Computed values

HSE06 gives Cl on the S site (next to 1 Bi and 2 In) in monoclinic Bi2InS4I (C2/m) (site fraction 1/24) a calculated width of the largest electronic gap close to E_F of 1.899 eV and a calculated electronic gap between occupied and empty levels of 0.000 eV.